formula	space group	system	functional	formation energy [eV]
Ag3Al5	P4mm, No. 99	neutral aluminum on the silver site (site 2 of 3), 32-site supercell, μ_Al at the Al-rich limit	DFT (r2SCAN)	0.23